Computed values

## AlTlBiAsTe₄ [P2/m]
r²SCAN results
remark: doubtful: the cell and its end members may not have kept one structure
mixing enthalpy with respect to P2/m Tl₂BiAsTe₄ and P2/m Al₂BiAsTe₄: 68.24 meV/atom